Simulation summary

formula, system, theory, remark, quadrupole coupling C_Q of ¹⁷O [MHz]
amorphous oxide of In and Ga in the atomic ratio 3:1, "O atom (bonded to 3 In; 2.71 Å from the defect) at an O vacancy holding two H (charge 0; as two H on metals; the missing O was bonded to 2 In and 2 Ga; nearest metals Ga at 2.1 Å, In at 2.1 Å, Ga at 2.2 Å, In at 2.5 Å and Ga at 3.3 Å)", HSE06 on r²SCAN geometries, such values missed their lab check; a learned potential made the glass, -4.45
InGaZnO4 in a low-density amorphous state at 5.24 g/cm³, "O atom (bonded to 2 Ga and 1 Zn at 1.83 to 2.04 Å), defect-free, quenched sample 6", r²SCAN with semicore states, such values missed their lab check; a learned potential made the glass, 5.19